Computed values

formula; system; functional; remark; result
an O vacancy in amorphous In-Ga oxide (In:Ga = 3:1); Fermi level at the conduction band minimum, against ½O2; DD-PBE0; "a learned potential made the glass; not checked against measurements; some of its traps are shallow in r2SCAN, and may ionise in a larger cell"; standard deviation over sites of the formation energy (charge 0) 0.41 eV
pristine Ru(0001); "C atom (bonded to 2 H and 2 C; one of 2 alike) of intact adsorbed BuSH, coverage 0.99 per nm²"; PBEsol ΔSCF on r²SCAN+rVV10 geometries; "its lab check passed, but had no case like this; at best metastable, as a reacted form is lower; the hole is probably overscreened in this small cell"; core-level C 1s binding energy (from the Fermi level, calibrated to one measured line) 284.84 eV
gas-phase reaction AlHMe2 + NH3 → AlHMe(NH2) + CH4; -; ωB97M-V//PBE0-D3(BJ); not checked against measurements; "reaction enthalpy at 298 K -101.2 kJ/mol; Gibbs energy of reaction at 298 K and 1 bar -96 kJ/mol; Gibbs energy of reaction at 500 K and 1 bar -94 kJ/mol; Gibbs energy of reaction at 700 K and 1 bar -91 kJ/mol"
dissociation of adsorbed MoO(OH)Cl₂ into adsorbed MoO(OH)Cl and Cl on Mo/N-terminated β-Mo₂N(001); -; rev-vdW-DF2; -; "Mo-Cl distance in the transition state (breaking bond) 3.15 Å; magnitude of the transition state's imaginary frequency (rigid slab) 95 cm-1; net Bader charge on the adsorbate in the transition state -1.48 e; zero-point correction to the forward barrier -0.03 eV"
gas-phase reaction MoOCl4 + B(OH)(OSiH3)2 → Mo(OB(OSiH3)2)(OH)Cl4; "second reactant: a molecular model of boron's hydroxyl; surface modeled: silica"; transition-state theory with Eckart tunneling on PBE0-D3(BJ)//ωB97X-D3(BJ) (ωB97X-V for some structures); not checked against measurements; "log10 of the rate constant in cm³ molecule⁻¹ s⁻¹ (100 °C, high-pressure limit) -30.7; log10 of the rate constant in cm³ molecule⁻¹ s⁻¹ (200 °C, high-pressure limit) -27.7; log10 of the rate constant in cm³ molecule⁻¹ s⁻¹ (300 °C, high-pressure limit) -25.6; log10 of the rate constant in cm³ molecule⁻¹ s⁻¹ (400 °C, high-pressure limit) -24.2"
InGaZnO₄ (amorphous, low density, 4.75 g/cm³); "O atom (bonded to 1 Ga and 2 Zn; 3.62 Å from the defect) at an O vacancy (charge +2; the missing O was bonded to 2 Ga and 1 Zn; nearest metals Ga at 2.5 Å, Ga at 2.9 Å, Zn at 3.0 Å, Ga at 3.6 Å and In at 3.8 Å)"; r2SCAN; "such values missed their lab check; a learned potential made the glass"; "quadrupole coupling C_Q of ¹⁷O 5.22 MHz; field-gradient asymmetry η 0.27"
single Rh adatom at an A-type step on Rh(111) with Al in every other edge site; -; transition-state theory on r²SCAN+rVV10 with PBEsol's prefactor; "this method missed its lab check on barriers; the slab's magnetism may be an artefact; the added element's arrangement is assumed"; "rate per path of hopping on the terrace (25 °C) 9.5e+09 s⁻¹; rate per path of hopping on the terrace (100 °C) 2.8e+10 s⁻¹; rate per path of hopping on the terrace (250 °C) 9.5e+10 s⁻¹"
conversion of aqueous [Pb(NH₃)₂(H₂O)₂]²⁺ to [Pb(NH₃)₃(H₂O)₂]²⁺ by uptake of one NH₃; -; ωB97M-V/SMD//B3LYP-D4 with 12 explicit outer waters plus a DLPNO-CCSD(T) correction found without them; "the same calculation in ωB97M-V/SMD missed its lab check; the method's mean absolute error on like measurements is 2.3 log units"; log10 of the binding constant at 25 °C 2.1
clean TiSi₂(001) with the C54 structure; "tricarbonyl(trimethylenemethane)ruthenium adsorbed on a full inhibitor layer of 3-hexyne (bound by hexyne → C6H9* + H*; 2.6 per nm²), less one molecule per cell,, 1.57 nm² cell"; transition-state theory on rev-vdW-DF2//r²SCAN+rVV10; "not checked against measurements; the slab has a lower form; with estimated vibrations"; "Arrhenius activation energy of molecular desorption (250 °C) 0.86 eV; log10 of the rate constant of molecular desorption in s⁻¹ (150 °C) 8.9; log10 of the rate constant of molecular desorption in s⁻¹ (250 °C) 10.9; log10 of the rate constant of molecular desorption in s⁻¹ (350 °C) 12.2"
gadolinium-doped tetragonal HfO₂ (space group P42/nmc) with Gd on 12.5% of its cation sites and compensating vacancies on 3.12% of its O sites; stress-free, one quasi-random Hf28Gd4O62 cell; r²SCAN+rVV10; "not checked against measurements; the tetragonal cell is distorted, and is tetragonal only on average; 4f levels left out"; calculated band gap (counting any defect levels) 4.78 eV
reaction [CuCl]4(g) → 4 CuCl(s); -; rev-vdW-DF2; this method missed its lab check, putting depositions too far uphill; "electronic reaction energy -1.08 eV; reaction free energy with each gas at 1 bar (200 °C) -0.29 eV; reaction free energy with each gas at 1 bar (300 °C) -0.14 eV; reaction free energy with each gas at 1 bar (400 °C) 0.01 eV"
hydroxylated α-Al₂O₃(0001) with a bridging OH density of 15.3 nm⁻²; band of the bend of OH bonded to two Al (3 modes per cell) at the reacting site after the step O-H* + SiCl4 → O-SiCl3* + HCl, 1.4 nm² cell; r²SCAN+rVV10; "not checked against measurements; the product may have lower forms; less sure, as it couples to atoms that were held"; infrared intensity (per cell, field normal to the surface) 37 km/mol
Hf₀.₅Zr₀.₅O₂ (polar orthorhombic Pca2₁) doped with Y on 12.5% of the cation sublattice and charge-balanced by vacancies on 3.12% of O sites; (111) film at -2% biaxial strain, one quasi-random Hf14Zr14Y4O62 cell; r2SCAN; not checked against measurements; "lattice constant a 5.222 Å; lattice constant b 5.065 Å; lattice constant c 5.125 Å"
gas-phase negative ion formation via e⁻ + MnO₂F → MnOF⁻ + O; -; r²SCAN-D4//ωB97X-D3(BJ); "not checked against measurements; a ground state's spin is unsure"; thermochemical threshold energy at 0 K 2.39 eV
zinc-blende SiC; B at the C position, in its lowest form at each charge; DD-r²SCAN; "the spin is unsure; not checked against measurements"; "relaxation volume (charge +1, Fermi level at the valence band top) 4.7 Å³; relaxation volume (charge +1, Fermi level at the conduction band bottom) 4.4 Å³; slope of the formation energy with tensile biaxial strain in the (001) plane (charge +1, Fermi level at the valence band top) -93 meV/%; slope of the formation energy with tensile strain under uniaxial stress along [110] (charge +1, Fermi level at the valence band top, minimum over orientations) -78 meV/%; slope of the formation energy with tensile strain under uniaxial stress along [110] (charge +1, Fermi level at the valence band top, maximum over orientations) -21 meV/%"
amorphous In-Zn mixed oxide with a molar In-to-Zn ratio of 1:5; "Zn atom (neighbours O at 1.93, 1.94, 1.95 and 2.09 Å; nearest metal Zn at 2.68 Å; 3.91 Å from the defect) at interstitial H (charge +1; as a hydroxyl; nearest metals Zn at 2.4 Å, Zn at 2.5 Å, Zn at 2.6 Å, Zn at 2.6 Å and Zn at 2.7 Å)"; r²SCAN ΔSCF; "not checked against measurements; a learned potential made the glass; includes a lasting rearrangement of the glass; without the cell's charged background, about 0.2 eV higher per unit of positive charge"; core-level Zn 2p binding-energy shift (relative to its element's mean in the defect-free film) -0.09 eV
wurtzite Al0.67Sc0.33N with Y on 4.17% of the cation sites; stress-free, one quasi-random Al30Sc16Y2N48 cell; PBEsol; the same calculation in r2SCAN+rVV10 missed its lab check; "optical permittivity perpendicular to c 5.55; optical permittivity along c 5.84"
Gd,F-codoped monoclinic Hf₀.₅Zr₀.₅O₂ (P21/c) with Gd on 3.12% of cation sites and F on 1.56% of anion sites; stress-free, one quasi-random Zr16Hf15GdO63F cell; r²SCAN+rVV10; -; "monoclinic angle 99.1 degrees; volume per cation site 34.89 Å³"
free pair of neutral manganese and germanium atoms; lowest electronic state found, relative to the separate atoms; scalar-relativistic ωB97M-V; not checked against measurements; "interaction energy (0.25 Å apart) 8479.5 eV; interaction energy (0.3 Å apart) 5510.3 eV; interaction energy (0.35 Å apart) 3793.5 eV; interaction energy (0.4 Å apart) 2601.3 eV; interaction energy (0.45 Å apart) 1794.0 eV; interaction energy (0.5 Å apart) 1272.1 eV"
the aqueous cleavage of the Ge-O bond of GeF3-OGe(OH)3 (a cluster model of GeO2) by HCl; 3 further explicit waters, etchant at 1 mol/L, its parts already together, an alternative to the lowest path found, associative path; r²SCAN-D4/SMD//B3LYP-D4; "this method missed its lab check; rough, as a constrained structure stands in for a saddle"; Gibbs energy barrier at 25 °C (largest rise from the reactants or any minimum reached first) 22.0 kJ/mol
a-HfO₂ (6.7 OH/nm²); "reaction O-[C5H13O2Si]* + Hf(OtBu)4 → O-Hf(OtBu)3* + [C5H13O2Si]OtBu* (Hf(OtBu)4 = tetrakis(tert-butoxo)hafnium) at a full inhibitor layer of trimethoxy(propyl)silane (bound by Si(nPr)(OMe)3 + H* → SiC5H13O2* + CH4O; 2.5 per nm²), 1.19 nm² cell, gas at 10 Pa"; transition-state theory on rev-vdW-DF2//r²SCAN+rVV10; "not checked against measurements; a higher saddle may lie on the way; an unconfirmed saddle; crowded by its periodic images; one patch of a glass that a learned potential made; other bonds change too; the product can fall back, so it assumes a further step that takes 1 s; with estimated vibrations"; "log10 of the net rate per site in s⁻¹, ignoring competing reactions (150 °C) -41.8; log10 of the net rate per site in s⁻¹, ignoring competing reactions (250 °C) -37.9; log10 of the net rate per site in s⁻¹, ignoring competing reactions (350 °C) -35.2"
amorphous multicomponent oxide with In, Ga and Zn cations in a mole ratio of 5:1:6; "Zn atom (neighbours O at 1.93, 1.96, 2.16 and 2.30 Å; H at 1.65 Å; nearest metal Zn at 2.95 Å; 1.65 Å from the defect) at an O vacancy holding two H (charge +2; as one H on metal and a hydroxyl; the missing O was bonded to 1 In and 3 Zn; nearest metals Zn at 1.8 Å, In at 2.0 Å, Zn at 2.4 Å, Zn at 2.4 Å and In at 3.6 Å)"; r2SCAN; "such values missed their lab check; a learned potential made the glass; includes a lasting rearrangement of the glass"; "quadrupole coupling C_Q of ⁶⁷Zn -21.2 MHz; field-gradient asymmetry η 0.29"
SiMe2(NMe2)2 adsorbed on bare Si0.5Ge0.5(100), with buckled dimers (p(2×2)); coverage 0.82 per nm², reacted: split into SiC4H12N (on Ge and Si) and C2H6N (on Si), 1 Si-N bond opened; HSE06-D3//r²SCAN+rVV10; "the same calculation in r2SCAN+rVV10 missed its lab check; one random arrangement of the alloy; other products may be lower"; reactive adsorption energy from the gas (negative if exothermic) -2.88 eV
first intermediate in the aqueous cleavage of the Si-N bond of Si(NHSiH3)2(OH)-NHSiH3 (a cluster model of silicon nitride) by OH⁻ with N(CH3)4⁺; "3 further explicit waters, etchant at 1 mol/L, its parts already together, associative path; at this point: adduct"; ωB97M-V/SMD//B3LYP-D4; -; "Si-N Wiberg bond order (bond to the leaving group) 0.71; intrinsic atomic orbital charge on the central Si 1.72 e; intrinsic atomic orbital charge on the leaving N -1.17 e"